Simulation summary

BaAg2AlS4 in I222 was studied in r2SCAN meta-GGA, where its quadrupole coupling size (S) equals 15.1 MHz and its highest NQR line (S) equals 8.55 MHz. Mg2Pt5B in I4mm was studied in r2SCAN meta-GGA, where its quadrupole coupling size (B) equals 1.33 MHz and its highest NQR line (B) equals 0.667 MHz. Within r2SCAN meta-GGA, Ca2B2O5 in P-1 is found to have a quadrupole coupling size (B) of 2.43 MHz and a highest NQR line (B) of 1.34 MHz. SrCrCoP2 in I-4m2 was studied in r2SCAN meta-GGA, where its quadrupole coupling size (Cr) equals 9.48 MHz, its highest NQR line (Cr) equals 4.74 MHz, its field gradient Vzz (Co) equals -0.59 ×10²¹ V/m², its field gradient's asymmetry (Co) equals 0.00, its quadrupole coupling size (Co) equals 5.96 MHz and its highest NQR line (Co) equals 1.28 MHz. Ba2Sn8Bi in P-1 was studied in r2SCAN meta-GGA, where its quadrupole coupling size (Bi) equals 700 MHz and its highest NQR line (Bi) equals 116 MHz. C18H12CuN2O2 in P21/c was studied in r²SCAN+rVV10, where its quadrupole coupling size (Cu) equals 17.0 MHz, its highest NQR line (Cu) equals 9.21 MHz, its field gradient Vzz (O) equals 12.2 ×10²¹ V/m², its field gradient's asymmetry (O) equals 0.14, its quadrupole coupling size (O) equals 7.55 MHz and its highest NQR line (O) equals 2.25 MHz. Within r²SCAN+U, CoNb2O6 in C2/m is found to have a quadrupole coupling size (Nb) of 57.2 MHz and a highest NQR line (Nb) of 9.28 MHz. KBi3O4Cl2 in Amm2 was studied in r2SCAN meta-GGA, where its quadrupole coupling size (O) equals 4.78 MHz and its highest NQR line (O) equals 1.42 MHz. Within r2SCAN meta-GGA, TaVGe in P-62m is found to have a quadrupole coupling size (V) of 2.75 MHz and a highest NQR line (V) of 0.581 MHz. CuMnSn2Te5 in Cmc21 was studied in r²SCAN+rVV10, where its quadrupole coupling size (Mn) equals 12.6 MHz and its highest NQR line (Mn) equals 3.77 MHz. Gd3ONTe2 in Pnma was studied in r2SCAN meta-GGA, where its quadrupole coupling size (N) equals 0.715 MHz and its highest NQR line (N) equals 0.572 MHz. Within r2SCAN meta-GGA, CuAuS in Cmcm is found to have a quadrupole coupling size (S) of 8.16 MHz and a highest NQR line (S) of 4.29 MHz.